compound & system & functional & remark & E$_{m}$ (3D) [eV] \\
\hline
corundum Al$_{2}$O$_{3}$ & interstitial Ga diffusion, q=+1 & HSE06 & - & 1.83 \\
zinc blende BAs & interstitial Ni diffusion, q=0 & HSE06 & this method missed its lab check & 1.09 \\